DFT results

1. monoclinic GaAl2As3 (gallium aluminum arsenide) (space group No. 12), As_Ga^{×}, calculated in a cell of 30 atoms: PBE density of states within about 0.4 eV of the Fermi level 0.416 states/eV per atom
2. Ru2GaAl (space group P4/mmm): PBEsol (remark: without LO-TO splitting) top optical phonon 327 cm⁻¹